First-principles data

Task: estimate the DFT-LDA result for the Nb(Ta) defect in cubic TaNi₃ intermetallic in Pm3̄n, #223 (1 of 8 replaced).
Answer: average DOS within approximately ±0.4 eV of the Fermi level 0.862 states/eV per atom

Task: estimate the r²SCAN result for a neutral Zr vacancy (12-fold site) in Hf3ZrO in P1 (30-atom cell).
Answer: average DOS within approximately ±0.4 eV of the Fermi level 0.569 states/eV per atom

Q: What does HSE give for the neutral Al(Cu) defect in hexagonal Cu₃Al intermetallic in P6₃/mmc, #194 (24-atom supercell)?
A: The average DOS within approximately ±0.4 eV of the Fermi level is 0.236 states/eV per atom.

Task: estimate the r2SCAN+SOC result for the S(N) defect in trigonal CN₂O₂Yb₂ in P3̄m1, #164 (1 of 8 replaced).
Answer: average DOS within approximately ±0.4 eV of the Fermi level 2.604 states/eV per atom